{"compound": "MoSi₂(101̄1) surface reaction CH₃Cl* → CH₃* + Cl* (hexagonal crystal structure, Si-terminated slab)", "method": "RPBE//rev-vdW-DF2", "remark": "not checked against measurements", "reaction energy for separately adsorbed reactants and products [eV]": -1.55}
{"compound": "bare W(110)", "system": "reaction Ru(EtCp)2 → C14H17Ru* + H* (by C-H scission; Ru(EtCp)2 = bis(ethylcyclopentadienyl)ruthenium) at a full inhibitor layer of acetylacetone (enol) (bound by Hacac → C5H7O2* + ½ H2; 2.7 per nm²), 1.48 nm² cell", "method": "rev-vdW-DF2//r2SCAN+rVV10", "remark": "not checked against measurements", "reaction energy from the separated reactants to the adsorbed products [eV]": 0.88}
{"compound": "bare Mo(110)", "system": "reaction NMe3 → C3H8N* + H* (by C-H scission; NMe3 = trimethylamine), 1.12 nm² cell", "method": "RPBE//r2SCAN+rVV10", "remark": "not checked against measurements", "reaction energy from the separated reactants to the adsorbed products [eV]": -0.56}
{"compound": "reaction TiCpCl3* → TiCl3* + (Cp)* on Al-terminated Al3Ti(110)", "method": "optB88-vdW//rev-vdW-DF2", "remark": "this method puts whole depositions too far uphill", "reaction energy for separately adsorbed reactants and products [eV]": -0.25}